r²SCAN ΔSCF on HSE06 geometries predicts that the mean line of the regular Si atoms inside the Si in a stack of SiO2 on Si(001) under 1.5% biaxial compression (remark: one small model of the interface) has a binding-energy separation between the Si 2p core level and the VBM of Si (calibrated with one measured line) of 99.31 eV.